Simulation summary

## MoV4, thin (0001)-oriented layer, t_film ≈ 9 Å, surface ∥ parent {111}_cubic, outermost V → Ta
HSE results
density of states within about 0.2 eV of the Fermi level: 1.018 states/eV per atom

## AgCdInSe3 (Cm), (010) surface, 6.4 Å film
PBEsol+D3(BJ) results
electron affinity: 4.33 eV

## orthorhombic LaTiO3 (Pnma), Ag substituting for Ti, 1 in 8
HSE results
remark: doubtful: it includes the strain energy of another functional's geometry
substitution energy: 3.42 eV

## Zn8Ti3Hf (P3m1), V_Ti (q = 0) center (next to 4 Ti and 12 Zn), supercell of 36 atoms
GGA-PBEsol results
mean outward shift of the defect site's first shell of neighbours: 0.003 Å
largest shift of a host atom: 0.064 Å

## KBaSb (P63/mmc), (11-20) surface, 8.9 Å film
r²SCAN results
electron affinity: 2.35 eV

## Ni2Co4WTi (Pmm2)
r²SCAN results
remark: doubtful
volume: 11.4 Å³ per atom

## GaCaSrSi (Amm2), V_Sr (q = 0) center, supercell of 28 atoms
r²SCAN results
mean outward shift of the defect site's first shell of neighbours: 0.014 Å
largest shift of a host atom: 0.157 Å

## HfCu2Al (P63/mmc), Si substituting for Al, 1 in 8
vdW-DF3-opt1 results
remark: doubtful: it includes the strain energy of another functional's geometry
substitution energy: 0.02 eV